| formula | symmetry | method | remark | result |
|---|---|---|---|---|
| MgAu2SiSe4 | Pmn21 | SOGGA11 | doubtful | mh* (harmonic average over directions) 0.631 m_e |
| MnZn3Se4 | P-42m | r2SCAN meta-GGA | - | mh* (harmonic average over directions) 0.472 m_e; highest zone-center phonon frequency of the computed cell 248.2 cm-1; largest atomic spin magnetic moment 4.407 μ_B |
| Ba2La2Ag2SeS5 | Cm | r2SCAN+D4 | - | mh* (harmonic average over directions) 0.647 m_e |
| NbOClBr2 | C2 | r2SCAN+D3(BJ) | - | mh* (harmonic average over directions) 1.977 m_e |